Formula	Theory	Highest polar LO phonon frequency [1/cm]
alluaudite-like Na₃In₂P₃O₁₂	r2SCAN	1174